Calculated properties

TiC/diamond(110) contact by DFT-r2SCAN → energy per unit interface area 4.62 J m⁻²